Calculated properties

With PBE, we obtain for monoclinic YSc<sub>4</sub>AlGaN<sub>7</sub> (Cm, #8) (remark: doubtful: it includes the strain energy of another functional's geometry) an energy of mixing from YSc4Al2N7 and YSc4Ga2N7 in the Cm structure of -2.063 meV/atom.